DFT results

crystal; case; functional; remark; ΔE_seg for the lowest-energy segregation site, bulk MoSi2 substitutional reference (negative = attractive) [eV]
Ru substituting for Si at the (211) twin boundary in C11b MoSi2; one solute atom per 0.85 nm²; r2SCAN meta-GGA; "not checked against measurements; may not be fully relaxed; the solute relaxes over 1 Å off that site"; -2.83